DFT results

At the HSE06 level, NiPtSn2 in P-3m1 (on the lattice of NiPtBi2) (remark: without LO-TO splitting) shows a highest phonon wavenumber at q = 0 (without LO–TO splitting) of 195 1/cm.
At the optB88-vdW level, AlAg2 in I4/mmm (remark: without LO-TO splitting) shows a highest phonon wavenumber at q = 0 (without LO–TO splitting) of 191 1/cm.
According to r²SCAN, Ca2Pt2Ga in Immm (remark: without LO-TO splitting) has a highest phonon wavenumber at q = 0 (without LO–TO splitting) of 224 1/cm.
According to r²SCAN, MgHf3N4 in Pm-3m (+1.2% shear strain between [001] and [110]) (remark: without LO-TO splitting) has a highest phonon wavenumber at q = 0 (without LO–TO splitting) of 548 1/cm.